First-principles data

When Ca4RhGe (space group C2/c) is calculated with r2SCAN meta-GGA, the states at the Fermi level per eV per atom of its element (Ca 3d) is 0.32, the states at the Fermi level per eV per atom of its element (Rh 4d) is 0.18, the states at the Fermi level per eV per atom of its element (Ge 4s) is 0.020 and the states at the Fermi level per eV per atom of its element (Ge 4p) is 0.43.
When AlZnZr (space group P-6m2) is calculated with r2SCAN meta-GGA, the states at the Fermi level per eV per atom of its element (Zr 4d) is 0.79, the states at the Fermi level per eV per atom of its element (Zn 3d) is 0.017 and the states at the Fermi level per eV per atom of its element (Al 3p) is 0.13.
We ran r2SCAN meta-GGA on Al5InSr2Ba3 (space group P-6m2) and found that its states at the Fermi level per eV per atom of its element (Ba 5d) is 0.44, its states at the Fermi level per eV per atom of its element (Sr 4d) is 0.43, its states at the Fermi level per eV per atom of its element (In 5s) is 0.007, its states at the Fermi level per eV per atom of its element (In 5p) is 1.37 and its states at the Fermi level per eV per atom of its element (Al 3p) is 0.32.
When Mg14CaSb (space group Amm2) is calculated with r2SCAN meta-GGA, the states at the Fermi level per eV per atom of its element (Ca 3d) is 0.65, the states at the Fermi level per eV per atom of its element (Sb 5s) is 0.014 and the states at the Fermi level per eV per atom of its element (Sb 5p) is 0.28.
When FrTlPb (space group Cm) is calculated with r2SCAN meta-GGA, the states at the Fermi level per eV per atom of its element (Tl 6s) is 0.033, the states at the Fermi level per eV per atom of its element (Tl 6p) is 0.66, the states at the Fermi level per eV per atom of its element (Pb 6s) is 0.017 and the states at the Fermi level per eV per atom of its element (Pb 6p) is 0.38.
When Ag2Au3Sn2 (space group C2/m) is calculated with r2SCAN meta-GGA, the states at the Fermi level per eV per atom of its element (Ag 4d) is 0.055, the states at the Fermi level per eV per atom of its element (Au 5d) is 0.087, the states at the Fermi level per eV per atom of its element (Sn 5s) is 0.079 and the states at the Fermi level per eV per atom of its element (Sn 5p) is 0.54.
When Al2Pd2ZrMg (space group P-3m1) is calculated with r2SCAN meta-GGA, the states at the Fermi level per eV per atom of its element (Zr 4d) is 1.52, the states at the Fermi level per eV per atom of its element (Pd 4d) is 0.27 and the states at the Fermi level per eV per atom of its element (Al 3p) is 0.45.
We ran r2SCAN meta-GGA on RhSr (space group P63/mmc) and found that its states at the Fermi level per eV per atom of its element (Sr 4d) is 0.16 and its states at the Fermi level per eV per atom of its element (Rh 4d) is 0.42.
We ran r2SCAN meta-GGA on RhVNb2 (space group P42/mmc) and found that its states at the Fermi level per eV per atom of its element (Nb 4d) is 0.58, its states at the Fermi level per eV per atom of its element (V 3d) is 1.17 and its states at the Fermi level per eV per atom of its element (Rh 4d) is 0.45.
We ran r2SCAN meta-GGA on Pt4NiY2Si3 (space group P-4m2) and found that its states at the Fermi level per eV per atom of its element (Y 4d) is 0.61, its states at the Fermi level per eV per atom of its element (Ni 3d) is 1.33, its states at the Fermi level per eV per atom of its element (Pt 5d) is 0.41 and its states at the Fermi level per eV per atom of its element (Si 3p) is 0.40.
We ran r2SCAN meta-GGA on Y2CuZn4Al3 (space group P-4m2) and found that its states at the Fermi level per eV per atom of its element (Y 4d) is 0.71, its states at the Fermi level per eV per atom of its element (Cu 3d) is 0.10, its states at the Fermi level per eV per atom of its element (Zn 3d) is 0.012 and its states at the Fermi level per eV per atom of its element (Al 3p) is 0.30.
We ran r2SCAN meta-GGA on CoFe3 (space group P-1) and found that its states at the Fermi level per eV per atom of its element (Fe 3d) is 0.27 and its states at the Fermi level per eV per atom of its element (Co 3d) is 0.17.
We ran r2SCAN meta-GGA on Ag4MgLa (space group F-43m) and found that its states at the Fermi level per eV per atom of its element (La 5d) is 0.95, its states at the Fermi level per eV per atom of its element (La 4f) is 0.19 and its states at the Fermi level per eV per atom of its element (Ag 4d) is 0.048.
When NbSiAs (space group P4/nmm) is calculated with r2SCAN meta-GGA, the states at the Fermi level per eV per atom of its element (Nb 4d) is 0.33, the states at the Fermi level per eV per atom of its element (Si 3p) is 0.039, the states at the Fermi level per eV per atom of its element (As 4s) is 0.018 and the states at the Fermi level per eV per atom of its element (As 4p) is 0.11.
We ran r2SCAN meta-GGA on InRh2Si2 (space group I4/mmm) and found that its states at the Fermi level per eV per atom of its element (Rh 4d) is 0.29, its states at the Fermi level per eV per atom of its element (In 5s) is 0.047, its states at the Fermi level per eV per atom of its element (In 5p) is 0.21 and its states at the Fermi level per eV per atom of its element (Si 3p) is 0.16.
We ran r2SCAN meta-GGA on Ce2CoRu3 (space group R-3m) and found that its states at the Fermi level per eV per atom of its element (Ce 5d) is 0.33, its states at the Fermi level per eV per atom of its element (Ce 4f) is 1.12, its states at the Fermi level per eV per atom of its element (Co 3d) is 0.90 and its states at the Fermi level per eV per atom of its element (Ru 4d) is 0.73.
We ran r2SCAN+rVV10 on MnAgTe2 (space group Ibam) and found that its states at the Fermi level per eV per atom of its element (Ag 4d) is 0.072, its states at the Fermi level per eV per atom of its element (Mn 3d) is 0.14, its states at the Fermi level per eV per atom of its element (Te 5s) is 0.003 and its states at the Fermi level per eV per atom of its element (Te 5p) is 0.45.
We ran r2SCAN+rVV10 on Bi5Sr8Sb (space group I-4) and found that its states at the Fermi level per eV per atom of its element (Sr 4d) is 0.34, its states at the Fermi level per eV per atom of its element (Bi 6s) is 0.006, its states at the Fermi level per eV per atom of its element (Bi 6p) is 1.43, its states at the Fermi level per eV per atom of its element (Sb 5s) is 0.008 and its states at the Fermi level per eV per atom of its element (Sb 5p) is 0.92.
When SnIn2Pd9 (space group P4/mmm) is calculated with r2SCAN meta-GGA, the states at the Fermi level per eV per atom of its element (Pd 4d) is 0.65, the states at the Fermi level per eV per atom of its element (In 5s) is 0.20, the states at the Fermi level per eV per atom of its element (In 5p) is 0.18, the states at the Fermi level per eV per atom of its element (Sn 5s) is 0.14 and the states at the Fermi level per eV per atom of its element (Sn 5p) is 0.24.
When CuNiCa2 (space group P21/m) is calculated with r2SCAN meta-GGA, the states at the Fermi level per eV per atom of its element (Ca 3d) is 0.25, the states at the Fermi level per eV per atom of its element (Ni 3d) is 0.38 and the states at the Fermi level per eV per atom of its element (Cu 3d) is 0.070.
We ran r2SCAN meta-GGA on MnMo3Nb4 (space group P4/mmm) and found that its states at the Fermi level per eV per atom of its element (Nb 4d) is 0.43, its states at the Fermi level per eV per atom of its element (Mo 4d) is 0.52 and its states at the Fermi level per eV per atom of its element (Mn 3d) is 0.69.
When Pd2SrSbAs (space group P4/nmm) is calculated with r2SCAN meta-GGA, the states at the Fermi level per eV per atom of its element (Sr 4d) is 0.33, the states at the Fermi level per eV per atom of its element (Pd 4d) is 0.32, the states at the Fermi level per eV per atom of its element (Sb 5s) is 0.026, the states at the Fermi level per eV per atom of its element (Sb 5p) is 0.57, the states at the Fermi level per eV per atom of its element (As 4s) is 0.061 and the states at the Fermi level per eV per atom of its element (As 4p) is 0.45.
When La6Pd2Ga (space group Immm) is calculated with r2SCAN meta-GGA, the states at the Fermi level per eV per atom of its element (La 5d) is 0.98, the states at the Fermi level per eV per atom of its element (La 4f) is 0.12, the states at the Fermi level per eV per atom of its element (Pd 4d) is 0.12, the states at the Fermi level per eV per atom of its element (Ga 4s) is 0.042 and the states at the Fermi level per eV per atom of its element (Ga 4p) is 0.33.
When LaFeBN (space group P4/nmm) is calculated with r2SCAN meta-GGA, the states at the Fermi level per eV per atom of its element (La 5d) is 0.24, the states at the Fermi level per eV per atom of its element (La 4f) is 0.056, the states at the Fermi level per eV per atom of its element (Fe 3d) is 0.35, the states at the Fermi level per eV per atom of its element (B 2p) is 0.29 and the states at the Fermi level per eV per atom of its element (N 2p) is 0.13.